Computed values

* La₂Na₃Te₆U (C2/m): r²SCAN+rVV10 shifted to the HSE06 gap long-wavelength refractive index 2.58, ε∞ 6.67, refractive index at 589 nm 2.59, long-wavelength birefringence 0.248, optical anisotropy Δn (589 nm) 0.148, lowest photon energy with direct absorption coefficient α_dir ≥ 1 μm⁻¹ 1.41 eV
* F₄Tl₃ (R3̄m): r2SCAN calculated minimum direct energy gap 3.08 eV, calculated fundamental gap including spin–orbit effects 3.01 eV
* Ba2Ag2S3 (C2/m): r²SCAN+rVV10 electron effective mass 0.38 m₀
* La2YBi3 (P-3m1): r²SCAN+rVV10 lanthanum 5d density of states at the Fermi energy per eV per lanthanum atom 0.11, lanthanum 4f density of states at the Fermi energy per eV per lanthanum atom 0.027, yttrium 4d density of states at the Fermi energy per eV per yttrium atom 0.091, bismuth 6s density of states at the Fermi energy per eV per bismuth atom 0.00, bismuth 6p density of states at the Fermi energy per eV per bismuth atom 0.073
* erbium iron borate (R32): r²SCAN+U Vzz at the Fe nucleus -1.89 ×10²¹ V/m², asymmetry parameter of the electric field gradient at Fe 0.41
* Ge₄Pt₃SnSr₂ (P4̄m2): r2SCAN intraband plasma frequency 4.31 eV, RMS Fermi velocity 6.34 ×10⁵ m/s, figure of merit ρ0λ 18.2 ×10⁻¹⁶ Ω m², ħω_p,min 2.57 eV, maximum plasma energy ħω_p 4.96 eV, figure of merit ρλ along the optimal transport axis 14.2 ×10⁻¹⁶ Ω m²
* LaGd2Mg3Ir3 (Amm2): r2SCAN intraband plasma frequency 2.42 eV, RMS Fermi velocity 3.33 ×10⁵ m/s, figure of merit ρ0λ 32.2 ×10⁻¹⁶ Ω m², ħω_p,min 2.06 eV, maximum plasma energy ħω_p 2.83 eV, figure of merit ρλ along the optimal transport axis 25.5 ×10⁻¹⁶ Ω m²
* TlAgThCl6 (P-31c): r²SCAN+rVV10 average QTAIM atomic volume of Tl 32.5 Å^3, average QTAIM atomic volume of Ag 19.4 Å^3, average QTAIM atomic volume of Th 20.2 Å^3, average QTAIM atomic volume of Cl 34.2 Å^3
* Ba2CaPd4Sb3 (P-4m2): r²SCAN+rVV10 intraband plasma frequency 3.13 eV, RMS Fermi velocity 4.29 ×10⁵ m/s, figure of merit ρ0λ 23.5 ×10⁻¹⁶ Ω m², ħω_p,min 2.35 eV, maximum plasma energy ħω_p 3.46 eV, figure of merit ρλ along the optimal transport axis 18.6 ×10⁻¹⁶ Ω m²
* C4H6CuO6 (P21/c): r²SCAN+rVV10 E_hull 152 meV per atom, energy of cohesion 4.67 eV atom⁻¹, crystal density 2.39 g/cm^3
* Ca₂IrO₆Sn (P2₁/c): r²SCAN shifted to the HSE06 gap refractive index at 589 nm at 5° to the c axis 0.85, refractive index at 589 nm for light polarized along b 1.14, index of refraction at 589 nm approximately perpendicular to the bc-plane 2.26
* SiSnSr (C2/m): r2SCAN 5s orbital population per Sn atom (occupied states) 1.5, centre of gravity of the occupied Sn 5s states with respect to the Fermi energy -7.84 eV, 5p orbital population per Sn atom (occupied states) 3.1, centre of gravity of the occupied Sn 5p states with respect to the Fermi energy -2.99 eV, 3p orbital population per Si atom (occupied states) 3.2, centre of gravity of the occupied Si 3p states with respect to the Fermi energy -3.30 eV